{"compound": "reaction CO* → C* + O* on Ni-terminated δ-Ni2Si(100) (axes b < a < c)", "method": "rev-vdW-DF2", "remark": "the surface itself rearranges; a much lower path may exist", "C-O bond length in the transition state (breaking bond) [Å]": 1.96, "imaginary frequency of the transition state (magnitude, rigid slab) [1/cm]": 278, "net Bader charge of the adsorbate at the transition state [e]": -2.12, "ΔZPE‡ (forward) [eV]": -0.05}